First-principles data

| Crystal | Space group | Functional | Result |
|---|---|---|---|
| orthorhombic MgZn2O3 | Cmc21 | r2SCAN's bands fitted to HSE06's (with spin-orbit coupling) | Eg used (HSE06+SOC) 3.43 eV |
| orthorhombic Sc2TiO5 | Cmc21 | the Bethe-Salpeter equation (on r2SCAN's bands) | BSE binding energy of the lowest singlet exciton 0.960 eV; E(S1) − E(T1) 208.0 meV; oscillator strength f of the lowest-energy bright exciton, maximized over light polarization 0.58 per nm³; total oscillator strength of the lowest bright exciton 0.19 per nm³; energy of the first non-dark singlet exciton relative to the lowest singlet 3 meV; first bright exciton energy above S1 3 meV |
| Cr8Rh | I4/mmm | r2SCAN meta-GGA | average volume per atom 13.2 A^3/atom |
| monoclinic Sc3NiSi3 | C2/m | linear response in r2SCAN | electron-phonon coupling constant λ 0.33 |